AlN, beryllium-carbon pair (BeAl–CN), charge 0, atom: Al with 3 N at 1.87 to 1.92 Å and 1 C at 1.93 Å, 1.9 Å from the defect by r2SCAN ΔSCF (remark: such values missed their lab check, which had only other elements) -> Al 2p BE shift vs. pristine crystal -0.47 eV, initial-state Al 2p binding-energy shift with respect to the pristine crystal -0.35 eV, core-hole screening component of the aluminum 2p XPS chemical shift vs. the defect-free crystal -0.12 eV
amorphous Al2O3 on amorphous InGa3Zn2O8, Al atom (bonded to 5 O at 1.79 to 2.02 Å; bonded to the added O; 2.6 Å into the amorphous Al2O3 from the interface) at interstitial O (charge +1; spin moment 1 μB; 2.2 Å into the amorphous Al2O3 from the interface) in a stack by HSE06 ΔSCF (remark: atoms' shifts narrowly missed their lab check; one small model of the interface; the mean of any spin-split line; includes a wider rearrangement of the stack; the frozen core made Al's shifts 12% off in test molecules) -> Al 2p core-level shift relative to the same atom in the defect-free structure 0.16 eV
amorphous Al2O3 on amorphous SiO2, Al atom (bonded to 3 O at 1.67 to 1.78 Å and 1 F at 1.76 Å; bonded to the added F; 1.2 Å into the amorphous Al2O3 from the interface) at an O vacancy with added 2 F (charge 0; 1.8 Å into the amorphous Al2O3 from the interface) in a stack by PBEsol ΔSCF on HSE06 geometries (remark: atoms' shifts narrowly missed their lab check; one small model of the interface; includes a wider rearrangement of the stack; the frozen core made Al's shifts 12% off in test molecules) -> Al 2p core-level shift with respect to the mean binding energy in the interior of a-Al2O3 without the defect 0.79 eV, Al 2p initial-state shift with respect to the average binding energy in the interior of the amorphous Al2O3 without the defect 0.50 eV, screening contribution to the Al 2p binding-energy shift with respect to the average inside the a-Al2O3 without the defect 0.29 eV
polar-oriented Al0.25Ga0.75N with Si3N4 overlayers, Al atom (bonded to 4 N at 1.88 to 1.91 Å; 4.5 Å from the defect's centre; 5.8 Å into the Al0.25Ga0.75N from the interface at the metal face (0001) of Al0.25Ga0.75N) at interstitial H (charge +1; 3.9 Å into the Al0.25Ga0.75N from the interface at the metal face (0001) of Al0.25Ga0.75N) in a stack by PBEsol ΔSCF on HSE06 geometries (remark: atoms' shifts narrowly missed their lab check; one small model of the interface; the frozen core made Al's shifts 12% off in test molecules) -> Al 2p binding energy shift referenced to the average in the interior of defect-free Al0.25Ga0.75N 0.23 eV, Al 2p core-level shift in the initial-state approximation, relative to the average for atoms inside the Al0.25Ga0.75N in the absence of the defect 0.26 eV, Al 2p CLS, final-state term (zero at the mean line inside defect-free Al0.25Ga0.75N) -0.03 eV
monoclinic ZrO2, aluminum-calcium pair (AlZr–CaZr), charge -3, atom: Al with 6 O at 1.83 to 2.12 Å, part of the defect by r2SCAN ΔSCF (remark: such values missed their lab check, which had only other elements) -> Al 2p binding energy minus that of aluminum substituting for zirconium in charge state -1 -0.59 eV, initial-state contribution to the Al 2p core-level shift relative to substitutional Al on the Zr site in charge state -1 -0.61 eV, final-state contribution to the Al 2p core-level shift relative to Al on the Zr site in charge state -1 0.02 eV
epitaxial Al0.25Ga0.75N constrained to the in-plane lattice of its GaN(0001) substrate, Al atom (bonded to 3 N at 1.85 to 1.86 Å; 2.0 Å from the defect's centre; 3.5 Å into the Al0.25Ga0.75N from the interface at the N face (000-1) of GaN) at an N vacancy (charge +1; 4.1 Å into the Al0.25Ga0.75N from the interface at the N face (000-1) of GaN) in a stack by HSE06 ΔSCF (remark: atoms' shifts narrowly missed their lab check; one small model of the interface; the alloy is an ordered stand-in; the frozen core made Al's shifts 12% off in test molecules) -> Al 2p binding energy shift referenced to the average in the interior of defect-free Al0.25Ga0.75N 0.80 eV